## isolated neutral B–P diatomic system, energies in the center-of-mass system, collision at zero impact parameter, lowest state found
scalar-relativistic CCSD(T) results
remark: not checked against measurements
minimum internuclear distance at a collision energy of 1000 eV: 0.2761 angstrom

## W_Ti in Ti(0001) (site depth 2.2 Å)
r²SCAN+rVV10 on rescaled rev-vdW-DF2 geometries results
remark: the same calculation in rev-vdW-DF2 missed its lab check on pure metals; magnetic, but relaxed without spin; reference state: magnetic, but relaxed without spin
segregation energy E_seg with respect to the same type of site at a depth of 4.5 Å (negative if this site is favoured): -0.10 eV

## the gas-phase reaction Ti(NMe2)3(OiPr) → Ti(NMe2)3(OH) + propene
ωB97M-V//PBE0-D3(BJ) results
remark: not checked against measurements
molar enthalpy of reaction, Δ_rH_m, at 298 K: 71.0 kJ mol⁻¹
Gibbs free energy of reaction at 298 K and 1 bar: 15 kJ mol⁻¹
Gibbs free energy of reaction at 500 K and 1 bar: -26 kJ mol⁻¹
Gibbs free energy of reaction at 700 K and 1 bar: -67 kJ mol⁻¹

## Mg at the Σ9 (221)[1-10] symmetric tilt grain boundary in fcc Cu, one solute atom per 0.77 nm²
RPBE results
remark: the same calculation in r2SCAN missed its lab check
lowest segregation energy, referenced to a substitutional site in bulk Cu (negative values favour segregation): -0.27 eV

## gaseous Ga(C2H5)3
RPBE//r²SCAN+rVV10 results
remark: only r2SCAN+rVV10 has a lab check's verdict
ΔE_dim per dimer, negative when the dimer is bound: 0.54 eV

## RuAl (Pm-3m), free-standing 0.78 nm thick (111) film, 9 atomic layers, both faces Al-terminated, with 6.5 H atoms/nm² adsorbed in an ordered layer on the top face, 300 K, current along [1-21]
r2SCAN results
remark: not checked against measurements
Sharvin conductance per unit width with EF shifted by -0.2 eV: 6.50 G₀/nm
Sharvin conductance per unit width with EF shifted by -0.1 eV: 6.11 G₀/nm
Sharvin conductance per unit width with EF shifted by +0.1 eV: 5.98 G₀/nm
Sharvin conductance per unit width with EF shifted by +0.2 eV: 6.41 G₀/nm

## isolated neutral K–Se diatomic system, pair energy minus the sum of the isolated-atom energies, lowest state found
scalar-relativistic CCSD(T) results
remark: not checked against measurements
energy relative to the separated atoms at R = 0.9 Å: 180.7 eV
energy relative to the separated atoms at R = 1 Å: 120.7 eV
energy relative to the separated atoms at R = 1.1 Å: 79.73 eV
energy relative to the separated atoms at R = 1.2 Å: 52.74 eV
energy relative to the separated atoms at R = 1.3 Å: 35.29 eV
energy relative to the separated atoms at R = 1.4 Å: 24.04 eV

## Si(001)-(2×1):H surface, band of the rock of SiH2 bonded to two Si (the lower in wavenumber of 2 such; one mode per cell) at the reacting site before the step H* + H* → H2(g) (with both atoms from the first of two neighbouring top atoms that aren't dimerised (SiH-H and SiH-H); each site atom also has an outer H), 2.4 nm² surface cell
PBEsol results
remark: not checked against measurements; less sure, as it couples to atoms that were held
IR intensity per cell from the dynamic dipole normal to the surface: 0.0 km/mol

## gaseous AsCl2(SMe)⁺, doublet, cation of: dichloro(methanethiolato)arsine
ωB97X-D3(BJ) results
zero point energy (ZPE): 1.128 eV
lowest harmonic vibrational wavenumber: 52 cm-1
highest harmonic frequency: 3190 cm-1

## amorphous InGaZnO4, O atom (neighbours In at 2.06 Å (which has 4 O), Zn at 2.16 Å (5 O), In at 2.21 Å (6 O), In at 2.24 Å (6 O)), defect-free, melt-quenched sample 8
HSE06 ΔSCF on r²SCAN geometries results
remark: not checked against measurements; a learned potential made the glass
ΔEB(O 1s) with respect to the pristine-film O average: -0.48 eV

## antiparallel bilayer of boron phosphide on WS2 in AbA Ac stacking, bottom-up stacking notation, uppercase anions, strained into a commensurate 1×1 cell
rev-vdW-DF2 results
remark: not checked against measurements; sensitive to the choice of valence shells
energy relative to AbA Ba stacking: 25.33 meV per unit cell
vdW gap d_vdW (atomic plane to atomic plane): 3.675 angstrom

## Al-substituted InGaZnO4 (R3m, 11.1% of the Zn sublattice, 1.4×10²¹ cm⁻³), non-SOC calculation, crystal with distinct Ga and Zn layers, ordered array of charge-neutral dopants, undoped lattice constants from r2SCAN
HSE06 on r²SCAN geometries results
remark: not checked against measurements
Fermi velocity relative to that of the undoped band, corrected for supercell zone folding: 1.02
fraction of spectral weight remaining in the unfolded band at the Fermi surface (FS): 99 %
Al contribution to the band at the Fermi level: 0.4 %
replaced-atom character of the undoped band at the Fermi surface: 0.9 %

## C-for-Si substitution at the (011) twin interface in MnP-type NiSi, one impurity atom per 0.66 nm²
r2SCAN results
remark: not checked against measurements
energy of the solute at its most stable segregation site minus that on a substitutional site in bulk NiSi: -0.35 eV

## bare W(110) versus amorphous Si3N4 with 4.3 NH2 and 4.3 NH per nm², initial uptake of (tert-butylimido)tris(dimethylamido)tantalum after the inhibitor (dimethylamino)trimethylsilane (100 Pa; a layer with a one-molecule gap in each cell wherever it stays), precursor at 10 Pa
transition-state theory on r²SCAN+rVV10 (no better than guessing on published processes) results
remark: this method missed its lab check on sticking probabilities; first steps on ideal surfaces, not a film's selectivity; one patch of a glass that a learned potential made; the limits are for a further step that takes 1 s or no time; the slab has a lower form; this approach missed its lab check on selectivity; uptake on W(110) is rough
lower bound on the uptake rate on W(110) relative to that on Si3N4 at 250 °C, as log10: 1.1
lower bound on the uptake rate on W(110) relative to that on Si3N4 at 350 °C, as log10: -1.4
upper limit of log10 of the uptake rate on W(110) over that on Si3N4 at 250 °C: 2.5
upper limit of log10 of the uptake rate on W(110) over that on Si3N4 at 350 °C: 3.4

## coherently strained Co on Ir(111), 1 ML coverage
r²SCAN+rVV10 results
work function: 4.72 eV
shortest bond from the contact layer to a substrate Ir atom: 2.54 angstrom
mean Bader charge per first-layer atom: 0.21 e
abs(ms) per atom in the topmost layer, Hirshfeld partitioning: 2.09 μB
Ed − EF of the surface layer: -1.72 eV

## Co (0001), bare, reaction [C4H9S]* + HfCl4 → Cl* + [C4H9S]HfCl3 at a full inhibitor layer of butanethiol (bound by BuSH → C4H9S* + ½ H2; 6.1 per nm²), surface cell area 1.47 nm²
optB88-vdW//r²SCAN+rVV10 results
remark: not checked against measurements
energy of the adsorbed products relative to the separated reactants: 0.38 eV

## amorphous InZnO_x (In/Zn = 5/1), In atom (bonded to 5 O and 1 H; to 6 O without the defect; 2.31 Å from the defect) at an O vacancy holding one H (charge +1; as H on metal; the missing O was bonded to 3 In and 1 Zn; nearest metals In at 2.0 Å, Zn at 2.5 Å, In at 2.6 Å, In at 2.8 Å and In at 3.0 Å)
HSE06 on r²SCAN geometries results
remark: such values missed their lab check, which had only other elements; a learned potential made the glass; the sign means little, as η is near 1
QCC C_Q for In-115: 164 MHz

## SiC (silicon carbide) (P6_3mc), tellurium occupying the silicon site at a fault with the (4,1) stacking sequence on the (0001) plane, 4H crystal, Zhdanov numbers ordered toward the Si face, Q = 0, vs. the same defect on a hexagonal bulk site
PBEsol on rescaled r²SCAN geometries (VASP) results
remark: not checked against measurements
relative energy of the site with local cubic stacking 0.3 Å from the fault midplane on the cation-face side: -0.298 eV
site energy at 2.2 Å from the fault center toward the anion face (cubic stacking): -0.340 eV

## amorphous Si2N2O with surface coverages of 1.7 nm⁻² for NH2, 3.4 nm⁻² for OH and 3.4 nm⁻² for NH, reaction O-[C3H9Si]* + MoCl5 → O-MoCl4* + [C3H9Si]Cl at a full inhibitor layer of (dimethylamino)trimethylsilane (bound by SiMe3(NMe2) + H* → SiC3H9* + C2H7N; 2.5 per nm²), less one molecule per cell,, at a gas pressure of 10 Pa, in a 1.18 nm² simulation cell
transition-state theory on r²SCAN+rVV10 results
remark: not checked against measurements; its edge-sharing tetrahedra may be unusually reactive; one patch of a glass that a learned potential made; the slab has a lower form; with estimated vibrations
log10 of the net rate per site in s⁻¹ at 250 °C, for this reaction in the absence of competing ones: -18.3
log10 of the net rate per site in s⁻¹ at 400 °C, for this reaction in the absence of competing ones: -15.0
log10 of the net rate per site in s⁻¹ at 550 °C, for this reaction in the absence of competing ones: -12.8

## (10-10) surface of fluorinated wurtzite-type ZnO, 11.9 F atoms/nm², reaction Zn(hfac)* + F* + Hhfac(g) → Zn(hfac)2* + HF(g) at a top Zn atom (originally bonded to 4 F and 1 O), 1.34 nm² supercell
ωB97M-V//r²SCAN+rVV10 results
remark: not checked against measurements; the surface is metastable, as it has a lower form
reaction energy of ligand uptake: -0.66 eV

## elementary step CHNH2* + * → CHNH* + H* on θ-CuAl2(001) with Al termination
RPBE//rev-vdW-DF2 results
remark: not checked against measurements
ΔrE for separately adsorbed species: 0.42 eV

## AlN (aluminum nitride), phosphorus on the nitrogen site (P_N), global-minimum configuration found for each charge state
HSE06 results
remark: not checked against measurements
CTL (+2/+1) referenced to the valence band edge, cell volume changed hydrostatically by -1.5%: 0.604 eV
CTL (+2/+1) referenced to the valence band edge, cell volume changed hydrostatically by +1.5%: 0.586 eV
thermodynamic transition level ε(+2/+1) relative to the valence band maximum under -2% biaxial strain in the (001) plane: 0.784 eV
thermodynamic transition level ε(+2/+1) relative to the valence band maximum under +2% biaxial strain in the (001) plane: 0.431 eV
thermodynamic transition level (+2/+1) relative to the valence band maximum, uniaxial stress along [100] giving -1% strain, energetically preferred orientation: 0.646 eV
thermodynamic transition level (+2/+1) relative to the valence band maximum, uniaxial stress along [100] giving +1% strain, energetically preferred orientation: 0.592 eV

## C (carbon) (Fd-3m), beryllium substitutional (Be_C), net magnetization 1 μB (q = -1), 0 μB (q = -2)
DD-r²SCAN results
remark: such values missed their lab check
lattice relaxation energy in charge state -1, starting from the relaxed structure of charge state -2: 0.33 eV
S (q = -1, from the q = -2 geometry): 3.1
energy of the effective phonon mode at charge -1, 1D configuration coordinate for the -1/-2 transition: 107 meV
lattice relaxation energy in charge state -2, starting from the relaxed structure of charge state -1: 0.39 eV
S (q = -2, from the q = -1 geometry): 2.9
energy of the effective phonon mode at charge -2, 1D configuration coordinate for the -1/-2 transition: 132 meV

## MeSH adsorbed on amorphous Si3N4 with 4.3 NH2 and 4.3 NH per nm², coverage 0.86 per nm², intact
r²SCAN+rVV10 results
remark: not checked against measurements; one small patch, and a learned potential made the glass; the surface is metastable, as it has a lower form
adsorption energy, defined as E(adsorbate/surface) − E(surface) − E(free adsorbate): -0.61 eV